First-principles data

| Compound | System | Theory | Remark | Result |
|---|---|---|---|---|
| free-standing (211) slab of antipolar orthorhombic (Pbca) HfO2 with 2 cation layers | indexed with a = 10.0 Å, b = 5.2 Å, c = 5.0 Å, no adsorbates | LDA on r²SCAN+rVV10 geometries | not checked against measurements; it may have no barrier to the lower form; only metastable | surface energy γ (mean of both faces) 1.5 J/m²; ΔE vs. bulk monoclinic (P21/c) 1106.3 meV per cation; absolute difference in E_vac between the top and bottom surfaces 0.00 eV |
| free-standing (010) slab of polar orthorhombic (Pca21) ZrO2 with 6 cation layers | polarization axis c, -3% applied biaxial strain, adsorbate-free | PBEsol on r²SCAN+rVV10 geometries | not checked against measurements; it may have no barrier to the lower form; only metastable | surface energy γ (mean of both faces, relative to the equally strained crystal) 1.8 J/m²; relative energy (unstrained monoclinic P21/c bulk taken as zero) 586.6 meV per cation; absolute difference in E_vac between the top and bottom surfaces 0.03 eV |